Computed values

crystal & symmetry & theory & remark & electron effective mass [m_0] \\
\hline
rhombohedral ordered AlSb$_{0.625}$As$_{0.375}$ & No. 146 & r2SCAN & doubtful: the gap is so narrow that the bands may be inverted & 0.06 \\
monoclinic Pb$_5$S$_6$Sr & No. 12 & PBEsol & - & 0.21 \\
orthorhombic Br$_3$Cl$_2$Cs$_2$OTa & No. 42 & r2SCAN & doubtful & 1.66 \\
triclinic Cl$_3$F$_3$RaSn & No. 1 & r²SCAN+SOC & - & 0.61 \\
rhombohedral MgPb$_3$S$_4$ & No. 166 & r2SCAN & - & 0.29 \\
tetragonal AgCs$_4$O$_2$RbTe & No. 123 & PBEsol & - & 0.44 \\
monoclinic H$_6$KNa$_4$Rb & No. 12 & LDA & - & 0.55 \\
tetragonal AgBiF$_4$ & No. 123 & TASK & - & 0.55 \\
monoclinic ordered PbZnSe$_{1.5}$Te$_{0.5}$ & No. 8 & PBEsol & doubtful & 0.22 \\
monoclinic LuNa$_2$S$_3$ScSe & No. 6 & r²SCAN+SOC & doubtful & 0.67 \\
monoclinic BaH$_3$ISr & No. 12 & PBEsol & doubtful & 0.45 \\
Hg3CdS2Se2 & Cmm2 & HSE06 & - & 0.04 \\
monoclinic ordered Sn$_{0.5}$Ge$_{0.5}$S$_{0.25}$Te$_{0.5}$Se$_{0.25}$ & No. 6 & r2SCAN & doubtful & 0.20 \\
orthorhombic ordered Cs$_{0.5}$Na$_{0.5}$MgSb$_{0.5}$As$_{0.5}$ & No. 44 & optPBE-vdW & - & 0.13 \\
rhombohedral Be$_3$S$_3$Se$_2$Zn$_2$ & No. 160 & r2SCAN & - & 0.40 \\
tetragonal AgAlGeS$_4$ & No. 82 & SOGGA & doubtful & 0.35 \\
Cs2BaCd2O4 & C2/m & r2SCAN & - & 0.41 \\
trigonal Cu$_3$NaSe$_2$ & No. 164 & PBEsol & - & 0.26 \\
tetragonal GeHfO$_4$ & No. 141 & r2SCAN & - & 0.47 \\
ScSbSe3 & P21/m & N12 & - & 0.61 \\
orthorhombic Bi$_4$O$_4$S$_3$ & No. 38 & r2SCAN & - & 0.48 \\
ScAl2CNO & R-3m & r2SCAN & - & 0.93 \\
orthorhombic ordered KNa$_{0.75}$Li$_{0.25}$S$_{0.5}$Se$_{0.5}$ & No. 42 & vdW-DF-cx & - & 0.28 \\
orthorhombic ordered HfSn$_{0.5}$Ge$_{0.5}$O$_4$ & No. 65 & r2SCAN & - & 0.37 \\
orthorhombic B$_2$ClFSe$_2$ & No. 38 & rVV10 & - & 0.60 \\
monoclinic Na$_2$O$_4$SbY & No. 10 & r2SCAN & - & 0.47 \\
tetragonal ordered ZnGe$_{0.5}$Si$_{0.5}$P$_2$ & No. 82 & PBEsol & - & 0.48 \\
orthorhombic CaSn$_2$Te$_3$ & No. 71 & LDA & - & 0.12 \\
rhombohedral Cd$_2$KMg$_2$P$_3$ & No. 166 & r2SCAN & doubtful & 0.35 \\
triclinic Br$_2$Cl$_4$InLiNa$_2$ & No. 1 & PBEsol & - & 0.70 \\
monoclinic BeMgSe$_2$ & No. 8 & mBEEF & doubtful & 0.48 \\
Al8As5Sb3 & R3m & r2SCAN & - & 0.35 \\